Calculated properties

formula	case	method	remark	layer-layer binding energy per vdW interface [meV/Å^2]
WS₂ (3 layers, stacking AbA/CaC/AbA)	site order: bottom to top, uppercase = anion	LDA	not checked against measurements; the LDA lacks long-range dispersion	12.11
5-layer stack of MoS2 in AbA BaB CbC BaB AbA stacking	site order: bottom to top, uppercase = anion	LDA	not checked against measurements; the LDA lacks long-range dispersion	12.73
a 5-layer stack of BN in Ab Ca Ab Bc Ca stacking	sites lettered from the bottom, anions in capitals	LDA	not checked against measurements; the LDA lacks long-range dispersion	10.29